Q: What does r²SCAN give for CrCoBe4 in No. 216?
A: The modulus of elasticity in shear is 153 GPa and the tensile modulus is 349 GPa.

Task: estimate the r²SCAN result for Na2RuTaO6 in No. 14.
Answer: E_form -2.1 eV per atom